{"compound": "BiSiTe3", "space_group": "R-3", "system": "I_Te center, under the most favorable growth conditions for the defect", "method": "r²SCAN+rVV10 with HSE06 band edges", "formation energy at the VBM for charge state +1 [eV]": 0.54, "formation energy at the VBM for charge state 0 [eV]": 1.64, "formation energy at the VBM for charge state -1 [eV]": 2.81}
{"compound": "DyCu4Ag", "space_group": "F-43m", "system": "(1 0 0) face, outermost layer half a plane of Ag, subsurface 2 Cu", "method": "r²SCAN", "outward relaxation of surface Ag atoms relative to the slab center [angstrom]": -0.25}
{"compound": "UPd2Ge2", "space_group": "I4/mmm", "system": "(101) surface, ending in U over Pd", "method": "r²SCAN", "E_vac − EF [eV]": 2.66}
{"compound": "Ca4NiO6", "space_group": "R-3c", "system": "(11-20) face, outermost layer 2 Ca, subsurface 2 O, from the bulk band edges", "method": "r²SCAN+U", "ionization potential [eV]": 4.50}
{"compound": "Ba3CoRu2O9", "space_group": "Cmcm", "system": "(0 1 0) face, outermost layer half a plane of Ba2Co2, subsurface O, from the bulk band edges", "method": "r²SCAN+U", "ionization potential [eV]": 4.06}
{"compound": "Ga4GeSb2Te", "space_group": "I-42m", "system": "(001) surface, ending in half a plane of Sb over 2 Ga", "method": "r²SCAN+rVV10", "mean in-plane tensile surface stress [N/m]": 1.2}
{"compound": "Cd3(AsO4)2", "space_group": "P21/c", "system": "F_O center, Wyckoff position 4e (0.12, 0.56, 0.11), at the chemical potential limit most favorable to the defect", "method": "r²SCAN with HSE06 band edges", "formation energy for EF in the middle of the band gap [eV]": 0.05}
{"compound": "polar orthorhombic HfO2", "space_group": "Pca21", "system": "nearest-neighbor Y_Hf–Sr_Hf pair", "method": "HSE06", "Eb for Fermi energy at mid-gap (energy cost of separating the pair) [eV]": -0.31, "Eb for Fermi energy at the conduction band edge (energy cost of separating the pair) [eV]": -0.31, "Eb for neutral pair from neutral constituents (energy cost of separating the pair) [eV]": 0.50}
{"compound": "Ba3Sn2O7", "space_group": "I4/mmm", "system": "(1 1 2) face, outermost layer half a plane of BaO, subsurface Sn", "method": "r²SCAN", "outward relaxation of surface Ba atoms relative to the slab center [angstrom]": -0.03, "outward relaxation of surface O atoms relative to the slab center [angstrom]": 0.79}
{"compound": "AgIn2PSe2", "space_group": "I-4m2", "system": "Se_P center, under the most favorable growth conditions for the defect", "method": "r²SCAN+rVV10 with HSE06 band edges", "formation energy at the VBM for charge state +1 [eV]": -0.44, "formation energy at the VBM for charge state 0 [eV]": 0.41}
{"compound": "C10H8CoN6O4S2", "space_group": "P-1", "system": "(1 1 1) face, outermost layer H, subsurface CHO, CN (out of CHN) and CHN, from the bulk band edges", "method": "HSE06", "electron affinity (EA) [eV]": 3.28}
{"compound": "Ca2B6O11", "space_group": "P21/c", "system": "V_Ca⁰ center, 4e (0.03, 0.01, 0.28), Ca-rich environment", "method": "r²SCAN", "defect formation energy without geometry optimisation [eV]": 11.69, "change in total magnetic moment [Bohr magnetons]": 2}
{"compound": "Y5Ir2O12", "space_group": "C2/m", "system": "V_O⁰ center, under O-rich conditions, 4i site with fractional coordinates 0.0, 0, 0.32", "method": "r²SCAN", "defect formation energy without geometry optimisation [eV]": 3.81, "change in total magnetic moment [Bohr magnetons]": 0.0}
{"compound": "Al(OH)3", "space_group": "P21/c", "method": "r²SCAN+rVV10", "calculated electronic band gap of a single layer [eV]": 5.31}
{"compound": "3C-SiC", "space_group": "F-43m", "system": "nearest-neighbor V_C–V_C pair", "method": "HSE06", "μ_spin(q = +4) [Bohr magnetons]": 0, "μ_spin(q = +3) [Bohr magnetons]": 1, "μ_spin(q = +2) [Bohr magnetons]": 0, "μ_spin(q = +1) [Bohr magnetons]": 1, "μ_spin(q = 0) [Bohr magnetons]": 0}
{"compound": "Ca3B2N4", "space_group": "Pnnm", "system": "Pm on Ca's site, site 2a at 0 0 0, in the growth that favours it most", "method": "r²SCAN with HSE06 band edges", "remark": "further charges may be stable", "formation energy at the VBM for charge state +1 [eV]": -1.90, "formation energy at the VBM for charge state 0 [eV]": 1.14, "formation energy at the VBM for charge state -1 [eV]": 4.99}
{"compound": "antifluorite Mg2Ge", "space_group": "Fm-3m", "system": "N on Ge's site", "method": "r²SCAN with HSE06 band edges", "unpaired-spin count for q = +1": 0.00, "unpaired-spin count for q = 0": 1}
{"compound": "CaY4Bi5", "space_group": "Immm", "system": "(0 1 0) face, outermost layer CaY4Bi5, subsurface CaY4Bi5", "method": "r²SCAN+rVV10", "E_vac − EF [eV]": 4.56}
{"compound": "ZnGa2SiAs4", "space_group": "I-42m", "system": "V_As center", "method": "DD-RSH-CAM", "remark": "further charges may be stable", "trap level Et − Ev (0/+) [eV]": 0.75, "trap depth Ec − Et (0/+) [eV]": 1.04, "trap level Et − Ev (-/0) [eV]": 0.92, "trap depth Ec − Et (-/0) [eV]": 0.87, "trap level Et − Ev (3-/-) [eV]": 1.52, "trap depth Ec − Et (3-/-) [eV]": 0.27}
{"compound": "Sc2Ni2In", "space_group": "P4/mbm", "system": "(1 0 0) face, outermost layer Sc, subsurface Ni", "method": "r²SCAN", "outward relaxation of surface Sc atoms relative to the slab center [angstrom]": -0.17}
{"compound": "Ag3NSeO3", "space_group": "R3c", "system": "C_O center, in equilibrium with the host's decomposition products", "method": "r²SCAN with HSE06 band edges", "formation energy at the VBM for charge state +2 [eV]": 2.53, "formation energy at the VBM for charge state +1 [eV]": 3.04, "formation energy at the VBM for charge state 0 [eV]": 4.05}
{"compound": "W1.5Mo0.5B", "space_group": "I4/mcm", "system": "random mixed crystal", "method": "r²SCAN", "remark": "The cell didn't keep the structure that is given, since the atoms of one kind of site moved 0.16 Å together, so its values are those of a distorted form", "E_mix [meV atom⁻¹]": -6.4, "alloy interaction parameter [eV per shared site]": -0.051, "density ρ [g/cc]": 15.13, "excess volume relative to Vegard's law [%]": 0.1}
{"compound": "CuAu-type In0.5Ga0.5As", "system": "nearest-neighbor C_As–C_As pair, compositionally ordered alloy", "method": "r²SCAN", "trap level Et − Ev (2-/2+) [eV]": 0.23}
{"compound": "SrAl2S4", "space_group": "Fddd", "system": "Si_Al center, Wyck. 32h, x/a = 0.12, y/b = 0.26, z/c = 0.75", "method": "r²SCAN with HSE06 band edges", "remark": "further charges may be stable", "PL FWHM (300 K, hole capture, initial charge -1) [eV]": 0.74}